{"compound": "intermetallic Au₃Ni₅", "space_group": "I4̄m2", "system": "ferromagnetically ordered", "method": "HISS", "magnetization M [μB per atom]": 0.58}
{"compound": "Bi₂AsSeCl", "space_group": "I4̄m2", "system": "pressure: 0.5 GPa", "method": "DFT-LDA", "near-Fermi-level density of states (DOS, window half-width ≈ 0.2 eV) [states/eV per atom]": 0.133}